| compound | space group | method | ΔE_f [eV atom⁻¹] |
|---|---|---|---|
| tetragonal Al2MgSiN4 | I-42m | HSE | -1.34 |
| rhombohedral InYSe3 | R3m | optB86b-vdW | -1.20 |